First-principles data

Calculations on the (110) face of WRu3CoSi5 (P4mm) (8.2-Å-thick slab) with HSE06 (remark: doubtful: the k-mesh, or the interpolation on it, may be too coarse) yield a WF of 4.84 eV.

Calculations on NbTa4Mo (P-1) with HSE06 yield a V/N of 17.6 Å^3/atom.

With HSE12s, we obtain for Co3Ni5Cu2 (P3m1) an electronic DOS in a window of about ±0.4 eV centered on the Fermi energy of 0.344 states/eV per atom, a spin polarization near the Fermi level of -31.75 % and a maximum atom-resolved spin moment of 2.269 μ_B.

With LDA, we obtain for NiBi2 (Pa-3) an electronic DOS in a window of about ±0.4 eV centered on the Fermi energy of 0.537 states/eV per atom.

With PBEsol, we obtain for a neutral Ti vacancy (next to 4 C and 2 O) in Ti8C5O3 (R-3m) (32-atom simulation cell, with respect to the elemental phases) an energy of formation of 5.26 eV.

With r2SCAN+D4, we obtain for Cu3Ag3O2 (P1) (remark: doubtful: it includes the strain energy of another functional's geometry) an E_form of -0.18 eV atom⁻¹.

Calculations on the (100) surface of MgHg2Te3 (Imm2) (9.2 Å film) with r2SCAN yield an ionisation energy of 5.47 eV.

With r2SCAN, we obtain for Te on the As site (site 4 of 4) in In6GaP3As4 (R3m) (1 out of 16) a unit-cell parameter a of 4.236 Å, a length of lattice vector c of 72.67 Å, a mean distance between the dopant and its 4 nearest neighbours of 2.861 Å and a volumetric strain based on volume per atom of 1.506 %.

With r2SCAN, we obtain for the (110) surface of Ti7Mn2 (C2/m) (11.5 Å film) a surface formation energy of 2.31 J/m².

With r2SCAN, we obtain for a neutral Mg vacancy (site 2 of 3) in CaMg5Sc4 (P4/mmm) (40-atom simulation cell, with respect to the elemental phases) an energy of formation of 1.58 eV.

Calculations on Sn on the Ta site (next to 5 Pd and 9 Ta) in Ta5Pd2 (I4/mmm) (1 out of 25) with r2SCAN yield a unit-cell parameter a of 3.302 Å, a length of lattice vector c of 22.02 Å, a mean distance between the dopant and its 14 nearest neighbours of 3.028 Å and a volumetric strain based on volume per atom of 0.366 %.

With r2SCAN, we obtain for Fe substituting for Pt in V7Pt (Im-3m) (1 in 4) a substitution energy E_sub of 1.43 eV.

With HSE06, we obtain for ordered Zr2FePtSb1.5As0.5 (C2) a mean Sb–neighbor distance (10 nearest neighbors) of 2.917 Å and a mean As–neighbor distance (10 nearest neighbors) of 2.881 Å.

With r2SCAN, we obtain for Ca substituting for Ta (site 2 of 2) in SrTa4O11 (P6322) (1 in 8) a net spin magnetic moment per cell of 3 μ_B and a maximum atom-resolved spin moment of 0.505 μ_B.

With LDA, we obtain for the (100) face of VNi3 (Pmmn) (8.1-Å-thick slab) (remark: doubtful: it includes the strain energy of another functional's geometry) a surface formation energy of 2.70 J/m².

With HISS+SOC, we obtain for a neutral Se-on-Te antisite (site 4 of 6) in a sheet of Bi5SbSe3Te6 (periodic cell with 30 atoms) (remark: doubtful) an ionisation energy of 5.88 eV.

Calculations on Co on the Rh site (14-fold site) in Rh3NiAl4 (P4/mmm) (1 out of 12) with HSE06 yield an electronic DOS in a window of about ±0.4 eV centered on the Fermi energy of 0.247 states/eV per atom.

With PBEsol, we obtain for a neutral N vacancy (next to 2 Mg, 2 Sc and 1 Sn) in MgSc2SnN4 (Pmm2) (32-atom simulation cell, with respect to the elemental phases) an energy of formation of 1.86 eV.

Calculations on a neutral In vacancy in Zr2In (P6_3/mmc) (periodic cell with 36 atoms) with PBEsol yield an electronic DOS in a window of about ±0.4 eV centered on the Fermi energy of 1.128 states/eV per atom.

Calculations on AgCoCl3 (Cmc2_1) with PET-OMat-S+D3(BJ) (machine-learned potential) (remark: not the ground state) yield a V/N of 23.4 Å^3/atom.

Calculations on the (100) face of WPd3 (Pmmn) (6.8-Å-thick slab) with HSE06 yield a calculated Eg of 0.00 eV.

With r2SCAN, we obtain for the (001) face of Cr2Hf2C3 (C2/m) (9.7-Å-thick slab) (remark: doubtful) a surface formation energy of 1.80 J/m².

With PBEsol, we obtain for the (110) face of half-Heusler ErAuSn (4.7-Å-thick slab) a mean nearest-neighbour (NN) spacing of 2.800 Å, an extent of the slab's atomic coordinates along the surface normal of 2.507 Å and a shortest interatomic distance of 2.790 Å.

Calculations on a sheet of TaWMo3S10 (Cm) (2 layers) with HSE06+D3(BJ) yield a calculated Eg of 0.00 eV.

Calculations on SrMgAgZn (R3m) with PBEsol yield a bulk modulus of 36 GPa.

Calculations on the (010) face of CaAuBiSe3 (P2_1/m) (6.0-Å-thick slab) with HLE17 yield a calculated smallest direct gap of 2.142 eV.

With PET-OMat-S (machine-learned potential), we obtain for LaPt4Ni (P6/mmm) a V/N of 18.0 Å^3/atom.

Calculations on the (101) face of Mg3Ge2 (P4_32_12) (9.9-Å-thick slab) with r2SCAN yield an electronic DOS in a window of about ±0.2 eV centered on the Fermi energy of 0.215 states/eV per atom.

Calculations on ZrMoWO8 (P3m1) with r2SCAN+D3(BJ) (remark: doubtful: it relaxed to a cell whose proportions differ from the given one's by over 8%) yield a mixing energy relative to ZrMo2O8 and ZrW2O8 in the P-3m1 structure of 0.263 meV atom⁻¹.

Calculations on the (100) surface of CaLa2Pt2 (P4/mbm) (4.0 Å film) with HSE06 yield a calculated Eg of 0.00 eV.

With r2SCAN, we obtain for the (100) face of SrCuRhSb2 (P4/nmm) (6.8-Å-thick slab) a WF of 3.91 eV.

Calculations on a neutral Al vacancy (site 3 of 3) in ordered Ga0.5Al0.5As (P3m1) (36-atom simulation cell, with respect to the elemental phases) with optB88-vdW (remark: doubtful: it includes the strain energy of another functional's geometry) yield an energy of formation of 3.63 eV.